Computed values

Compound	Space group	Case	experiment	Method	Remark	Surface energy σ [J m⁻²]
SrAg2SbAs (100)	No. 129	9.2 Å thick film	-	HISS	doubtful: it includes the strain energy of another functional's geometry	0.64
Nb4AuAlC2 (11-20)	No. 187	7.8 Å thick film	-	BEEF-vdW	doubtful: it includes the strain energy of another functional's geometry	2.51
Ti2InGa	P4/mmm	(110) surface, 8.1 Å film	-	DFT-LDA	doubtful: it includes the strain energy of another functional's geometry	1.67
Ca3Ag3AsSb2 (10-10)	No. 189	19.0 Å thick film	-	HSE06 hybrid DFT	doubtful: it includes the strain energy of another functional's geometry	0.82
RuIr3 (11-20)	No. 166	12.1 Å thick film	-	rMS-RPBEl	doubtful: it includes the strain energy of another functional's geometry	3.24
Nb3MoAl2C2 (11-20)	No. 156	4.6 Å thick film	-	GGA-PBEsol	-	2.80
RhIr2Te6 (110)	No. 12	7.9 Å thick film	-	r2SCAN meta-GGA	-	1.03
TiTa2Nb2 (110)	No. 12	8.7 Å thick film	-	HSE06 hybrid DFT	doubtful: it includes the strain energy of another functional's geometry	2.55
CsLiTlBi	R3m	(11-20) surface, 9.8 Å film	-	HSE12	doubtful: it includes the strain energy of another functional's geometry	0.27
LaMnFeSi2	I-4m2	(100) surface, 7.9 Å film	-	GGA-PBEsol	-	1.91
SiC	Amm2	(010) surface, 9.4 Å film	SiC (hexagonal, P63mc): mean surface energy = 3 J/m²	HSE06 hybrid DFT	doubtful: it includes the strain energy of another functional's geometry	2.69
SrSb2 (010)	No. 11	8.7 Å thick film	-	PET-MAD-S 1.6 (machine-learned potential)	-	0.52
Co3CuAl4 (110)	No. 10	4.6 Å thick film	-	HSE06 hybrid DFT	doubtful: it includes the strain energy of another functional's geometry	1.37
MgAuBiTe3	P21/m	(100) surface, 8.4 Å film	-	TM	doubtful: it includes the strain energy of another functional's geometry	0.19
Sc4RhGa3 (110)	No. 123	11.6 Å thick film	-	r2SCAN+SOC	doubtful: it includes the strain energy of another functional's geometry	1.34
MnFeHfSi2	I-4m2	(100) surface, 3.7 Å film	-	GGA-PBEsol	-	2.43